DFT results

Within r2SCAN+rVV10, the hydroxylated (0001) surface of α-Al2O3 (15.3 bridging OH per nm²) after OH-to-Br exchange of 10.2 per nm² (surface unit cell of 1.37 nm²) (remark: a rebuilt layer, which a real surface needn't reach) is found to have a mean bond distance from surface Al carrying 1 added Br to its back-bonded O neighbors, intact bonds, after modification of 1.836 Å.